DFT results

Task: estimate the DFT (PBEsol) result for wz-AlN:Ga,La with 12.5% Ga and 12.5% La as percentages of all cation sites (fully relaxed, single Al<sub>36</sub>Ga<sub>6</sub>La<sub>6</sub>N<sub>48</sub> SQS, single domain) (remark: not checked against measurements).
Answer: piezoelectric stress constant e33 1.56 C/m², piezoelectric stress constant e31 -0.55 C/m², piezoelectric stress constant e15 -0.58 C/m² and effective piezoelectric stress coefficient e<sub>31</sub>,f of a clamped film -1.12 C/m²

Task: estimate the DFT-LDA result for wurtzite AlN with Sc on 41.7% of the cation sites ((0001) film at +2% biaxial strain, one quasi-random Al28Sc20N48 cell, single domain) (remark: not checked against measurements; functionals disagree widely).
Answer: piezoelectric stress constant e33 4.97 C/m²

Task: estimate the DFT (PBEsol) result for Y-doped wurtzite GaN with Y on 8.33% of cation sites (film orientation (0001), 0% biaxial strain, single quasi-random Ga<sub>44</sub>Y<sub>4</sub>N<sub>48</sub> supercell, mono-domain) (remark: not checked against measurements).
Answer: piezoelectric stress constant e33 1.10 C/m², piezoelectric stress constant e31 -0.50 C/m², piezoelectric stress constant e15 -0.30 C/m² and effective piezoelectric stress coefficient e<sub>31</sub>,f of a clamped film -0.87 C/m²

Q: What does r2SCAN+rVV10 give for polar orthorhombic (Pca21) HfO2 with Ti on 12.5% of the cation sites ((111) film at +2% biaxial strain, one quasi-random Hf28Ti4O64 cell, single domain, axis 1 the long one and 3 along the polarization as counted from fluorite) (remark: not checked against measurements)?
A: The piezoelectric stress constant e33 is -3.50 C/m², the piezoelectric stress constant e31 is -6.48 C/m², the piezoelectric stress constant e32 is -3.81 C/m², the piezoelectric stress constant e15 is -1.02 C/m² and the piezoelectric stress constant e24 is 0.52 C/m².

Task: estimate the DFT (PBEsol) result for wurtzite-structure ZnO (biaxially strained (+1%) (0001) film, monodomain state) (remark: not checked against measurements).
Answer: piezoelectric stress constant e33 1.37 C/m², piezoelectric stress constant e31 -0.56 C/m², piezoelectric stress constant e15 -0.46 C/m² and effective piezoelectric stress coefficient e<sub>31</sub>,f of a clamped film -1.29 C/m²

Task: estimate the r2SCAN+rVV10 result for polar orthorhombic (Pca21) ZrO2 with Ba on 3.12% of the cation sites and compensating vacancies on 1.56% of the O sites ((001) film at -2% biaxial strain, one quasi-random Zr31BaO63 cell, single domain, axis 1 the long one and 3 along the polarization as counted from fluorite) (remark: not checked against measurements; functionals disagree widely).
Answer: piezoelectric stress constant e33 -1.04 C/m²

Task: estimate the r2SCAN+rVV10 result for Pca2₁ ZrO<sub>2</sub> with 6.25% Si on the cation sites (film orientation (111), biaxial strain -1%, alloy model: one Zr<sub>30</sub>Si<sub>2</sub>O<sub>64</sub> SQS, domain state: single, tensor axes: 1 = long axis, 3 = P direction from the fluorite reference) (remark: not checked against measurements).
Answer: piezoelectric stress constant e33 -1.88 C/m², piezoelectric stress constant e31 -1.34 C/m², piezoelectric stress constant e32 -1.86 C/m², piezoelectric stress constant e15 -0.20 C/m² and piezoelectric stress constant e24 0.93 C/m²

Task: estimate the HSE06 hybrid DFT result for HfO<sub>2</sub> (polar orthorhombic, Pca2_1) with Ce on 6.25% of cation sites, dopants filling adjacent cation planes in turn, the planes perpendicular to the orthorhombic c axis of the polar phase (zero external stress, Hf<sub>30</sub>Ce<sub>2</sub>O<sub>64</sub> periodic cell, one domain, index 1 for the long axis and 3 for the polar axis, pointing along P relative to fluorite) (remark: not checked against measurements).
Answer: piezoelectric stress constant e33 -1.38 C/m², piezoelectric stress constant e31 -1.88 C/m², piezoelectric stress constant e32 -1.47 C/m², piezoelectric stress constant e15 -0.29 C/m² and piezoelectric stress constant e24 0.54 C/m²

Q: What does HSE06 hybrid DFT give for Sc,Ta-codoped polar orthorhombic HfO<sub>2</sub> (Pca2₁) with 6.25% Sc and 6.25% Ta on the cation sites (cell and ions relaxed to zero stress, single Hf<sub>28</sub>Sc<sub>2</sub>Ta<sub>2</sub>O<sub>64</sub> SQS cell, single-domain state, 1 along the long axis, 3 along P measured from the fluorite phase) (remark: not checked against measurements)?
A: The piezoelectric stress constant e33 is -1.31 C/m², the piezoelectric stress constant e31 is -2.05 C/m², the piezoelectric stress constant e32 is -1.45 C/m², the piezoelectric stress constant e15 is -0.35 C/m² and the piezoelectric stress constant e24 is 0.54 C/m².

Task: estimate the DFT (PBEsol) result for La,Mo-codoped polar orthorhombic ZrO<sub>2</sub> (Pca2₁) with 6.25% La and 3.12% Mo on the cation sites (cell and ions relaxed to zero stress, single Zr<sub>29</sub>La<sub>2</sub>MoO<sub>64</sub> SQS cell, single-domain state, 1 along the long axis, 3 along P measured from the fluorite phase) (remark: not checked against measurements).
Answer: piezoelectric stress constant e33 -1.98 C/m², piezoelectric stress constant e31 -2.34 C/m², piezoelectric stress constant e32 -2.01 C/m², piezoelectric stress constant e15 -0.31 C/m² and piezoelectric stress constant e24 0.75 C/m²

Q: What does HSE06 hybrid DFT give for Pb-doped polar orthorhombic ZrO<sub>2</sub> (Pca2₁) with Pb on 9.38% of cation sites and charge-compensating vacancies on 4.69% of O sites (cell and ions relaxed to zero stress, single Zr<sub>29</sub>Pb<sub>3</sub>O<sub>61</sub> SQS cell, single-domain state, 1 along the long axis, 3 along P measured from the fluorite phase) (remark: not checked against measurements)?
A: The piezoelectric stress constant e33 is -1.71 C/m², the piezoelectric stress constant e31 is -1.71 C/m², the piezoelectric stress constant e32 is -2.81 C/m², the piezoelectric stress constant e15 is -0.46 C/m² and the piezoelectric stress constant e24 is 0.50 C/m².

Task: estimate the r2SCAN+rVV10 result for Mg-doped polar orthorhombic Hf<sub>0.5</sub>Zr<sub>0.5</sub>O<sub>2</sub> (Pca2₁) with Mg on 3.12% of cation sites and charge-compensating vacancies on 1.56% of O sites (film orientation (001), biaxial strain +2%, alloy model: one Zr<sub>16</sub>Hf<sub>15</sub>MgO<sub>63</sub> SQS, domain state: single, tensor axes: 1 = long axis, 3 = P direction from the fluorite reference) (remark: not checked against measurements).
Answer: piezoelectric stress constant e33 -1.98 C/m², piezoelectric stress constant e31 -2.77 C/m², piezoelectric stress constant e32 -1.90 C/m², piezoelectric stress constant e15 -0.51 C/m² and piezoelectric stress constant e24 0.49 C/m²

Task: estimate the DFT (PBEsol) result for polar orthorhombic (Pca21) ZrO2 with Al on 6.25% of the cation sites, Y on 6.25% of the cation sites and compensating vacancies on 3.12% of the O sites (stress-free, one quasi-random Zr28Al2Y2O62 cell, single domain, axis 1 the long one and 3 along the polarization as counted from fluorite) (remark: not checked against measurements; a more distorted form of the stress-free polar phase is lower).
Answer: piezoelectric stress constant e33 -1.89 C/m², piezoelectric stress constant e31 -1.54 C/m², piezoelectric stress constant e32 -1.57 C/m², piezoelectric stress constant e15 -0.21 C/m² and piezoelectric stress constant e24 0.80 C/m²

Task: estimate the r2SCAN+rVV10 result for polar orthorhombic (Pca21) HfO2 with La on 6.25% of the cation sites, compensating vacancies on 1.56% of the O sites and uncompensated vacancies on 1.56% of the O sites (stress-free, one quasi-random Hf30La2O62 cell, single domain, axis 1 the long one and 3 along the polarization as counted from fluorite) (remark: not checked against measurements).
Answer: piezoelectric stress constant e33 -1.53 C/m², piezoelectric stress constant e31 -1.60 C/m², piezoelectric stress constant e32 -1.56 C/m², piezoelectric stress constant e15 -0.27 C/m² and piezoelectric stress constant e24 0.56 C/m²

Task: estimate the r2SCAN meta-GGA result for wurtzite ZnO doped with Ga (4.17% of cation sites), charge-compensated by cation vacancies (2.08% of cation sites) (fully relaxed, single Zn<sub>45</sub>Ga<sub>2</sub>O<sub>48</sub> SQS, single domain) (remark: not checked against measurements).
Answer: piezoelectric stress constant e33 1.24 C/m², piezoelectric stress constant e31 -0.71 C/m², piezoelectric stress constant e15 -0.48 C/m² and effective piezoelectric stress coefficient e<sub>31</sub>,f of a clamped film -1.34 C/m²

Task: estimate the r2SCAN meta-GGA result for La-doped wurtzite GaN with La on 8.33% of cation sites (film orientation (0001), +2% biaxial strain, single quasi-random Ga<sub>44</sub>La<sub>4</sub>N<sub>48</sub> supercell, mono-domain) (remark: not checked against measurements).
Answer: piezoelectric stress constant e33 1.10 C/m², piezoelectric stress constant e31 -0.25 C/m², piezoelectric stress constant e15 -0.22 C/m² and effective piezoelectric stress coefficient e<sub>31</sub>,f of a clamped film -0.58 C/m²

Q: What does r2SCAN meta-GGA give for polar orthorhombic (Pca21) Hf0.5Zr0.5O2 with Y on 12.5% of the cation sites and compensating vacancies on 3.12% of the O sites ((111) film at 0% biaxial strain, one quasi-random Hf14Zr14Y4O62 cell, single domain, axis 1 the long one and 3 along the polarization as counted from fluorite) (remark: not checked against measurements)?
A: The piezoelectric stress constant e33 is -0.45 C/m², the piezoelectric stress constant e31 is -0.19 C/m², the piezoelectric stress constant e32 is -0.99 C/m², the piezoelectric stress constant e15 is 0.17 C/m² and the piezoelectric stress constant e24 is 0.72 C/m².

Task: estimate the DFT-LDA result for wz-GaN:Zn,Mo with 6.25% Zn and 2.08% Mo as percentages of all cation sites (fully relaxed, single Ga<sub>44</sub>Zn<sub>3</sub>MoN<sub>48</sub> SQS, single domain) (remark: not checked against measurements).
Answer: piezoelectric stress constant e33 0.83 C/m², piezoelectric stress constant e31 -0.48 C/m², piezoelectric stress constant e15 -0.30 C/m² and effective piezoelectric stress coefficient e<sub>31</sub>,f of a clamped film -0.70 C/m²

Task: estimate the DFT (PBEsol) result for polar orthorhombic (Pca21) Hf0.5Zr0.5O2 with La on 6.25% of the cation sites and compensating vacancies on 1.56% of the O sites ((001) film at +2% biaxial strain, one quasi-random Hf15Zr15La2O63 cell, single domain, axis 1 the long one and 3 along the polarization as counted from fluorite) (remark: not checked against measurements).
Answer: piezoelectric stress constant e33 -2.05 C/m², piezoelectric stress constant e31 -2.89 C/m², piezoelectric stress constant e32 -2.00 C/m², piezoelectric stress constant e15 -0.65 C/m² and piezoelectric stress constant e24 0.44 C/m²

Q: What does r2SCAN meta-GGA give for Sc,Ta-codoped polar orthorhombic ZrO<sub>2</sub> (Pca2₁) with 6.25% Sc and 6.25% Ta on the cation sites (cell and ions relaxed to zero stress, single Zr<sub>28</sub>Sc<sub>2</sub>Ta<sub>2</sub>O<sub>64</sub> SQS cell, single-domain state, 1 along the long axis, 3 along P measured from the fluorite phase) (remark: not checked against measurements)?
A: The piezoelectric stress constant e33 is -1.49 C/m², the piezoelectric stress constant e31 is -2.14 C/m², the piezoelectric stress constant e32 is -1.90 C/m², the piezoelectric stress constant e15 is -0.34 C/m² and the piezoelectric stress constant e24 is 0.73 C/m².

Q: What does DFT (PBEsol) give for La-doped polar orthorhombic ZrO<sub>2</sub> (Pca2₁) with La on 6.25% of cation sites and charge-compensating vacancies on 1.56% of O sites (film orientation (111), biaxial strain -2%, alloy model: one Zr<sub>30</sub>La<sub>2</sub>O<sub>63</sub> SQS, domain state: single, tensor axes: 1 = long axis, 3 = P direction from the fluorite reference) (remark: not checked against measurements)?
A: The piezoelectric stress constant e33 is -1.73 C/m², the piezoelectric stress constant e31 is -0.85 C/m², the piezoelectric stress constant e32 is -1.94 C/m², the piezoelectric stress constant e15 is -0.01 C/m² and the piezoelectric stress constant e24 is 0.79 C/m².

Task: estimate the r2SCAN meta-GGA result for wurtzite AlN with Y on 16.7% of the cation sites, with the dopants filling whole columns along c (stress-free, Al40Y8N48 cell, single domain) (remark: not checked against measurements).
Answer: piezoelectric stress constant e33 1.65 C/m², piezoelectric stress constant e31 -0.65 C/m², piezoelectric stress constant e15 -0.38 C/m² and effective piezoelectric stress coefficient e<sub>31</sub>,f of a clamped film -1.21 C/m²

Q: What does DFT (PBEsol) give for Sc- and F-doped o-ZrO<sub>2</sub> (Pca2₁), Sc on 3.12% of cation sites and F on 1.56% of anion sites (cell and ions relaxed to zero stress, single Zr<sub>31</sub>ScO<sub>63</sub>F SQS cell, single-domain state, 1 along the long axis, 3 along P measured from the fluorite phase) (remark: not checked against measurements)?
A: The piezoelectric stress constant e33 is -1.48 C/m², the piezoelectric stress constant e31 is -1.54 C/m², the piezoelectric stress constant e32 is -1.76 C/m², the piezoelectric stress constant e15 is -0.27 C/m² and the piezoelectric stress constant e24 is 0.74 C/m².

Task: estimate the r2SCAN meta-GGA result for wurtzite GaN with Sc on 33.3% of the cation sites, with the dopants confined to every second basal plane (stress-free, Ga32Sc16N48 cell, single domain) (remark: not checked against measurements).
Answer: piezoelectric stress constant e33 1.22 C/m², piezoelectric stress constant e31 -0.40 C/m², piezoelectric stress constant e15 -0.28 C/m² and effective piezoelectric stress coefficient e<sub>31</sub>,f of a clamped film -0.94 C/m²